Calculated properties

r2SCAN+U+rVV10 run on monoclinic CoC2O4·2H2O(001) surface, top layer 2 O, then CH2, pattern: 1 of 2 that end so finished: surface energy = 0.32 J m⁻²
r2SCAN run on SrMgO2(001) surface (Pnma, no. 62), top layer O, then SrMg finished: surface energy = 1.25 J m⁻²
r2SCAN run on Ga4NbO8(10-1) surface (C2/m, no. 12), top layer O, then Ga, O and Ga finished: surface energy = 0.85 J m⁻²
r2SCAN run on 9R-BaRuO3 (R-3m), (10-14) surface, ending in half a plane of O over Ru finished: surface energy = 1.02 J m⁻²
r2SCAN run on CoPt7(110) surface (Fm-3m, no. 225), top layer a half layer of Pt, then CoPt3 finished: surface energy = 2.00 J m⁻²
r2SCAN run on orthorhombic Ag3Sn(100) surface, top layer Ag3Sn, then Ag3Sn finished: surface energy = 0.71 J m⁻²
r2SCAN run on Sr2RhIrO6(310) surface (C2/m, no. 12), top layer Sr, then O finished: surface energy = 1.13 J m⁻²
r2SCAN+rVV10 run on Ge2SiAs3(20-1) surface (C2/m, no. 12), top layer As, then As and As finished: surface energy = 0.16 J m⁻²